Calculated properties

| Crystal | Space group | System | measured | Functional | Remark | Result |
|---|---|---|---|---|---|---|
| Si (silicon) | - | substitutional cadmium impurity (CdSi), charge-state-specific ground-state geometry | Si (Fd-3m): defect level above the valence band = 0.55 eV (for Cd, acceptor) | hybrid DFT (HSE06) | the spin is unsure | (-/0) acceptor level above the valence band 0.49 eV; shift per unit pressure of the (0/-1) defect level measured from the valence band edge, ET − EV -3 meV/GPa; pressure coefficient of the (0/-1) transition level relative to the conduction band, as depth below the CBM -15 meV/GPa |
| Se on S's site in free-standing monolayer 1T-HfS2 | - | - | - | r2SCAN+rVV10+SOC | such values missed their lab check | (0/2+) transition level above the valence band -0.61 eV; (0/2+) transition level below the conduction band 2.18 eV; vacuum-aligned ε(+2/0) -7.25 eV |
| rutile TiO2 | P42/mnm | K on Ti's site | - | r2SCAN with HSE06 band edges | the host's gap is unsure; the carriers probably lie mostly on the host's atoms | (-/+) transition level above the valence band 0.55 eV; (-/+) transition level below the conduction band 2.83 eV; (3-/-) transition level above the valence band 1.02 eV; (3-/-) transition level below the conduction band 2.35 eV |
| bixbyite indium(III) oxide | Ia-3 | rhenium on the indium site (ReIn), Wyckoff 24d, CN = 6 (O), d_avg = 2.19 Å | - | DD-RSH-CAM | a lower state may be missing; spin-orbit coupling matters here, and is left out; less sure for a partly filled d or f shell; the host's gap may be too wide | (3+/4+) transition level above the valence band 1.22 eV; (3+/4+) transition level below the conduction band 2.45 eV; (2+/3+) triple donor level above the valence band 2.11 eV; (2+/3+) triple donor level below the conduction band 1.56 eV |
| 2H-MoTe2 | P63/mmc | interstitial B | - | r2SCAN+rVV10 with HSE06 band edges | a lower state may be missing; a charge may not be stable | (0/+) donor level above the valence band 0.71 eV; (0/+) donor level below the conduction band 0.48 eV; (-/0) acceptor level above the valence band 0.84 eV; (-/0) acceptor level below the conduction band 0.35 eV |
| β-silicon nitride | - | phosphorus on the silicon site (PSi), overall spin moment 1 μB when the defect charge is -2, 0 μB when it is -3 | - | DD-r2SCAN | it has rearranged away from the named sites; one charge is never the lowest (negative U) | (3-/2-) triple acceptor level above the valence band 5.32 eV; (3-/2-) triple acceptor level below the conduction band 1.63 eV |
| V_Hf center (V = vanadium) in free-standing monolayer HfSe2 (1T polytype) | - | - | - | rev-vdW-DF2 | a shallow level, mostly set by the cell's size; depends on the cell's size; such values missed their lab check | (-/0) acceptor level above the valence band 0.18 eV; (-/0) acceptor level below the conduction band 0.39 eV; vacuum-aligned ε(0/-1) -5.52 eV |
| alpha-calcium fluoride | - | oxygen interstitial defect (O_i) | - | DD-RSH-CAM | a lower state may be missing; the guest may have taken a host atom's site; the host's gap may be too wide; this method missed its lab check | (-/0) acceptor level above the valence band 6.96 eV; (-/0) acceptor level below the conduction band 6.39 eV; (2-/-) double acceptor level above the valence band 8.12 eV; (2-/-) double acceptor level below the conduction band 5.22 eV |
| an extra Sn atom in fluorosilicate glass (SiOF) with 7% F | - | mean over cells' lowest sites | - | PBEsol on r2SCAN geometries | not checked against measurements; the glass is a bond-switching model | (+/2+) double donor level above the valence band 2.22 eV; (0/+) donor level above the valence band 3.36 eV |
| ScAl7N8 | Cm | Co on Sc's site, an ordered alloy | - | r2SCAN with HSE06 band edges | less sure for a partly filled d or f shell; the host's gap may be too narrow; this method missed its lab check | (+/2+) double donor level above the valence band 0.91 eV; (+/2+) double donor level below the conduction band 4.43 eV; (0/+) donor level above the valence band 1.40 eV; (0/+) donor level below the conduction band 3.94 eV; (-/0) acceptor level above the valence band 2.69 eV; (-/0) acceptor level below the conduction band 2.65 eV |
| ZnSe (zinc selenide) | - | carbon interstitial defect (C_i) | - | r2SCAN with HSE06 band edges | a lower state may be missing; the host's gap may be too narrow | (+/2+) double donor level above the valence band 0.31 eV; (+/2+) double donor level below the conduction band 2.11 eV; (0/+) donor level above the valence band 0.94 eV; (0/+) donor level below the conduction band 1.48 eV; (-/0) acceptor level above the valence band 1.93 eV; (-/0) acceptor level below the conduction band 0.49 eV |
| an extra Ga atom in amorphous Si4O5N2 | - | mean over cells' lowest sites | - | r2SCAN+rVV10 on r2SCAN geometries | not checked against measurements; a learned potential made the glass; charge or spin leaves the guest in some cells | (+/2+) double donor level above the valence band 0.28 eV |
| rhombohedral molybdenum disulphide | - | indium on the molybdenum site (InMo) | - | G0W0 from r2SCAN + r2SCAN+rVV10 relaxation energies | a charge may not be stable; not converged with the cell's size; not checked against measurements | (3-/2-) triple acceptor level above the valence band 1.44 eV |
| sinoite (disilicon dinitride oxide) | - | strontium on the silicon site (SrSi) | - | DD-RSH-CAM | the host's gap may be too wide | (2+/3+) triple donor level above the valence band 1.05 eV; (2+/3+) triple donor level below the conduction band 7.05 eV |
| 2H-molybdenum diselenide | P6_3/mmc | titanium on the molybdenum site (TiMo) | - | G0W0 from r2SCAN + r2SCAN+rVV10 relaxation energies | less sure for a partly filled d or f shell; not converged with the cell's size; not checked against measurements | (2-/-) double acceptor level above the valence band 0.73 eV |
| diamond (carbon) | - | manganese interstitial defect (Mn_i) | - | hybrid DFT (HSE06) | a lower state may be missing; less sure for a partly filled d or f shell; a charge may not be stable; the host's gap may be too narrow; this method missed its lab check | (2-/-) double acceptor level above the valence band 5.27 eV; (2-/-) double acceptor level below the conduction band 0.02 eV |
| alpha-Ga2O3 | R-3c | P on O's site | - | DD-RSH-CAM | a charge may not be stable; the host's gap may be too wide; this method missed its lab check | (4+/5+) transition level above the valence band 3.29 eV; (4+/5+) transition level below the conduction band 2.61 eV; (3+/4+) transition level above the valence band 3.47 eV; (3+/4+) transition level below the conduction band 2.44 eV |
| zinc-blende SiGe | - | zinc interstitial defect (Zn_i), ordered compound, not a random alloy, M_tot(q = +2) = 0 μB, M_tot(q = +1) = 1 μB | - | DFT (r2SCAN) | one charge would lose its carrier to a band; this method missed its lab check | (+/2+) double donor level above the valence band -0.12 eV; (+/2+) double donor level below the conduction band 0.89 eV |
| InGaZnO4 (IGZO) | P2/m | missing zinc atom (VZn), ordered cations, spin moment of 0 μB in the 0 charge state and 1 μB in the -1 charge state, with the 0 state in a metastable geometry | - | HISS | one charge is never the lowest (negative U); may be a broken-symmetry spin state; this method missed its lab check | (-/0) acceptor level above the valence band 1.26 eV; (-/0) acceptor level below the conduction band 2.78 eV |
| diamond-cubic Ge | Fd-3m | As on Ge's site next to P on Ge's site, in its lowest form at each charge | - | DFT (r2SCAN) | the pair may not be bound | (0/+) donor level above the valence band 0.21 eV; shift per unit pressure of the (+1/0) defect level measured from the valence band edge, ET − EV -7 meV/GPa; pressure coefficient of the (+1/0) transition level relative to the conduction band, as depth below the CBM 54 meV/GPa |
| ferroelectric LiTaO3 | R3c | interstitial Ti | - | G0W0 from r2SCAN + r2SCAN relaxation energies | a lower state may be missing; the guest may have taken a host atom's site; less sure for a partly filled d or f shell; the host's gap is unsure; not converged with the cell's size; not checked against measurements | (3+/4+) transition level above the valence band 3.99 eV |
| A-lanthana | - | niobium on the lanthanum site (NbLa) | - | G0W0 from r2SCAN + r2SCAN relaxation energies | less sure for a partly filled d or f shell; r2SCAN misplaces the host's 4f levels; the host's gap may be too narrow; not converged with the cell's size; not checked against measurements | (+/2+) double donor level above the valence band 3.95 eV; (2-/-) double acceptor level above the valence band 4.97 eV |
| Ni_S point defect in suspended monolayer 2H-WS2 | - | - | - | dielectric-dependent range-separated hybrid r2SCAN | such values missed their lab check | (0/+) donor level above the valence band 0.30 eV; (0/+) donor level below the conduction band 2.63 eV; vacuum-aligned ε(+1/0) -6.13 eV; (-/0) acceptor level above the valence band 2.44 eV; (-/0) acceptor level below the conduction band 0.49 eV; vacuum-aligned ε(0/-1) -3.99 eV |
| a-SiOₓ with x = 1.5 and one extra Ca atom | - | cell average, taking the minimum-energy configuration from each cell | - | HSE06 on r2SCAN geometries | not checked against measurements; the glass is a bond-switching model | (+/2+) double donor level above the valence band 2.01 eV |